{"formula": "Ta at the Σ11 (113)[1-10] symmetric tilt grain boundary in fcc Ir", "case": "substituting on the most compressed Ir site, one solute atom per 0.86 nm²", "xc": "r2SCAN", "remark": "this method missed its lab check", "segregation energy ΔE_seg from a bulk Ir substitutional site (negative if bound) [eV]": 0.07}